{"compound": "hexagonal ZrO", "space_group": "P-62m", "system": "+1.6% uniaxial strain along [1-100], other dimensions held", "method": "DFT (PBEsol)", "lowest zone-center optical phonon frequency (negative if imaginary) [1/cm]": 187.2}
{"compound": "La2PtSe", "space_group": "R-3m", "method": "DFT (PBEsol)", "lowest zone-center optical phonon frequency (negative if imaginary) [1/cm]": 74.73, "phonon-limited basal-plane resistivity at 300 K [μΩ·cm]": 36.78, "phonon resistivity ρph parallel to c at T = 300 K [μΩ·cm]": 85.04, "λe-ph": 0.230, "electronic mean free path ℓ at 300 K [nm]": 7.486}
{"compound": "digallium pentatelluride (Ga2Te5)", "space_group": "I4/m", "system": "[001]–[110] shear strain: +1.2%", "method": "DFT (PBEsol)", "lowest zone-center optical phonon frequency (negative if imaginary) [1/cm]": 60.10}
{"compound": "Ba3MoO6", "space_group": "C2/m", "method": "r2SCAN meta-GGA", "lowest zone-center optical phonon frequency (negative if imaginary) [1/cm]": 68.34, "orientationally averaged electronic relative permittivity εr,∞": 4.468, "mean long-wavelength refractive index": 2.114}
{"compound": "Sc2Ni2Ge", "space_group": "Immm", "system": "biaxially strained by +1% in the (010) plane", "method": "HSE06 hybrid DFT", "lowest zone-center optical phonon frequency (negative if imaginary) [1/cm]": 120.0}
{"compound": "ScAgAl", "space_group": "P-6m2", "method": "HSE06 hybrid DFT", "lowest zone-center optical phonon frequency (negative if imaginary) [1/cm]": 123.3}
{"compound": "CaZnSn", "space_group": "P6_3mc", "system": "at p = 1.5 GPa", "method": "HSE06 hybrid DFT", "lowest zone-center optical phonon frequency (negative if imaginary) [1/cm]": 92.77}
{"compound": "ZrTiTe4", "space_group": "P2/m", "system": "biaxially strained by +1.2% in the (100) plane", "method": "HSE06+D3(BJ)", "lowest zone-center optical phonon frequency (negative if imaginary) [1/cm]": 64.02}
{"compound": "MgZn4STe4", "space_group": "I-4", "method": "DFT (PBEsol)", "lowest zone-center optical phonon frequency (negative if imaginary) [1/cm]": 60.85, "orientationally averaged electronic relative permittivity εr,∞": 7.912, "mean long-wavelength refractive index": 2.813}
{"compound": "Cs2KInBr4", "space_group": "P2/m", "system": "at p = 6 GPa", "method": "DFT (PBEsol)", "lowest zone-center optical phonon frequency (negative if imaginary) [1/cm]": -37.41, "orientationally averaged electronic relative permittivity εr,∞": 4.016, "mean long-wavelength refractive index": 2.004}
{"compound": "SrCa4CdS6", "space_group": "C2/m", "system": "keeping the SrCa4CdSe6 lattice", "method": "r2SCAN meta-GGA", "lowest zone-center optical phonon frequency (negative if imaginary) [1/cm]": -27.17}
{"compound": "Ta3Co2In3", "space_group": "P-62m", "method": "r2SCAN meta-GGA", "lowest zone-center optical phonon frequency (negative if imaginary) [1/cm]": 79.84}
{"compound": "cadmium carbodiimide (CdCN2)", "space_group": "I-42d", "system": "biaxially strained by +0.75% in the (100) plane", "method": "PET-OMAD-S+D3(BJ) (machine-learned potential)", "lowest zone-center optical phonon frequency (negative if imaginary) [1/cm]": 22.74}
{"compound": "ZrPt3Si2", "space_group": "P6/mmm", "method": "r2SCAN meta-GGA", "lowest zone-center optical phonon frequency (negative if imaginary) [1/cm]": -72.66}
{"compound": "SrNiMn2", "space_group": "R3m", "method": "HSE06 hybrid DFT", "remark": "not the ground state", "lowest zone-center optical phonon frequency (negative if imaginary) [1/cm]": 71.19}
{"compound": "CdZn2S3", "space_group": "P3m1", "system": "at p = 1.5 GPa", "method": "PBEsol+D3(BJ)", "lowest zone-center optical phonon frequency (negative if imaginary) [1/cm]": 37.44}
{"compound": "HZnOF", "space_group": "Pnma", "system": "[100]–[010] shear strain: +4.5%", "method": "r2SCAN meta-GGA", "lowest zone-center optical phonon frequency (negative if imaginary) [1/cm]": 69.35}
{"compound": "AgLiCu2Br4", "space_group": "I222", "system": "keeping the KLiCu2Br4 lattice", "method": "HSE06 hybrid DFT", "lowest zone-center optical phonon frequency (negative if imaginary) [1/cm]": -44.72}
{"compound": "Hg2Br3I", "space_group": "Cm", "method": "BEEF-vdW", "lowest zone-center optical phonon frequency (negative if imaginary) [1/cm]": 12.19}
{"compound": "Ta2NbWRu2", "space_group": "Cmmm", "system": "at 10 GPa", "method": "MACE-MPA-0 (machine-learned potential)", "lowest zone-center optical phonon frequency (negative if imaginary) [1/cm]": 101.4}
{"compound": "Mg2IrSi2", "space_group": "P4/mbm", "method": "HSE06 hybrid DFT", "lowest zone-center optical phonon frequency (negative if imaginary) [1/cm]": 50.12}
{"compound": "TaRu2", "space_group": "P6_3/mmc", "method": "PET-OMat-S (machine-learned potential)", "lowest zone-center optical phonon frequency (negative if imaginary) [1/cm]": -39.77}
{"compound": "CaIrGe2", "space_group": "R-3m", "method": "MACE-MPA-0 (machine-learned potential)", "lowest zone-center optical phonon frequency (negative if imaginary) [1/cm]": 71.95}
{"compound": "YZrIr2Al", "space_group": "I-4m2", "system": "+1.2% uniaxial strain along [001]", "method": "DFT (PBEsol)", "lowest zone-center optical phonon frequency (negative if imaginary) [1/cm]": 88.68}